Calculated properties

- the third transition state in the aqueous cleavage of the Si-Si bond of SiH(OH)2-SiH3 (a cluster model of silicon) by HF with H3O⁺, 3 further explicit waters, etchant at 1 mol/L, its parts already together, associative path; at this point: 3 H transfers: ωB97M-V/SMD//B3LYP-D4 IAO charge on the central Si atom 1.77 e, IAO charge q(Si) of the leaving atom -0.18 e
- a shorted capacitor of polar (Pca21) Hf0.5Zr0.5O2 (001) on Ti-ended TiN(111) and under Ta-ended TaN(111), 8 cation planes thick, ordered alloy, rock-salt TiN and rock-salt TaN strained to fit the film, abrupt single-domain model, polarization counted from cubic fluorite, polarized away from the top interface, at the interface that the polarization points away from: r²SCAN+rVV10 (remark: not checked against measurements; an electrode reconstructed; the film became distorted at an interface) interfacial Zr–Ta contact density (Zr in the film, Ta in the electrode) 13.9 per nm², length of the shortest contact between zirconium in the film and tantalum in the electrode 2.97 Å, average Zr(film)–Ta(electrode) bond length 3.44 Å